A (103)-oriented surface of tetragonal Al₂Ag₂Ba [I4/mmm] was studied in PBE, where its γ_surf equals 0.66 J/m^2.

A (101)-oriented surface of tetragonal PaON [P4/nmm] was studied in r²SCAN (remark: perhaps lowered by a distortion), where its γ_surf equals 0.95 J/m^2.

A (111)-oriented surface of fcc NiH (NSP calculation) was studied in r²SCAN, where its γ_surf equals 1.34 J/m^2.

A (0001)-oriented surface of trigonal Sn₇Th₁₀ [P3̄1m] was studied in PBE, where its γ_surf equals 1.04 J/m^2.

The (01-12) surface of delafossite CuTaN2 [R-3m] was studied in r²SCAN, where its γ_surf equals 0.89 J/m^2.

A (0001)-oriented surface of rhombohedral AcOF [R3̄m] was studied in r2SCAN+D4, where its γ_surf equals 0.61 J/m^2.

A (102)-oriented surface of monoclinic PtLa₂CaGe₂ [P2₁/m] was studied in r²SCAN, where its γ_surf equals 0.85 J/m^2.

A (001)-oriented surface of tetragonal Ir₂BaGe₂ [I4/mmm] (differently terminated) was studied in PBE, where its γ_surf equals 0.82 J/m^2.

Within r2SCAN+rVV10, the (001) surface of HfZrBi [P4/nmm] is found to have a γ_surf of 0.44 J/m^2.

A (001)-oriented surface of tetragonal PbMo₂Ta₇ [P4/nmm] was studied in r2SCAN+rVV10, where its γ_surf equals 0.29 J/m^2.

The (010) surface of WP2 [Cmc21] was studied in r2SCAN+rVV10, where its γ_surf equals 1.82 J/m^2.

Within r2SCAN+rVV10, the (001) surface of Li3TcO5 [C2/m] (another cut) is found to have a γ_surf of 0.50 J/m^2.